With DFT-HSE06, we obtain for Si at the site of an aluminum dangling bond with three N neighbours, near the interface of Si<sub>3</sub>N<sub>4</sub> grown on the polar faces of Al<sub>0.25</sub>Ga<sub>0.75</sub>N (in the Al<sub>0.25</sub>Ga<sub>0.75</sub>N layer, 0.7 Å from its metal-polar (0001) boundary with Si<sub>3</sub>N<sub>4</sub> (interface 1)) (remark: one site in one model; this method missed its lab check) a (+1/0) charge transition level above the VBM of Al<sub>0.25</sub>Ga<sub>0.75</sub>N of 2.50 eV.
With HISS, we obtain for an Al vacancy near the interface of SiO2 on the polar faces of Al0.25Ga0.75N (3.1 Å into the Al0.25Ga0.75N from interface 1, the metal face, (0001), of Al0.25Ga0.75N against SiO2, at a site bonded to 4 N) (remark: one site in one model; a metastable level in HSE06; a broken-symmetry spin state; the same calculation in HSE06 missed its lab check) a (+1/0) charge transition level above the VBM of Al<sub>0.25</sub>Ga<sub>0.75</sub>N of 1.28 eV.
With DFT-HSE06, we obtain for an N vacancy with 2 F atoms added near the interface between Al<sub>2</sub>O<sub>3</sub> and Al<sub>0.25</sub>Ga<sub>0.75</sub>N(0001) (depth 1.5 Å in the Al<sub>0.25</sub>Ga<sub>0.75</sub>N, Ga-polar (0001) face against Al<sub>2</sub>O<sub>3</sub>, interface 1) (remark: one site in one model; one charge is only metastable; includes a wider rearrangement of the stack; the defect moves or rebonds away from this site; this method missed its lab check) a (+2/+1) charge transition level above the VBM of Al<sub>0.25</sub>Ga<sub>0.75</sub>N of -0.29 eV.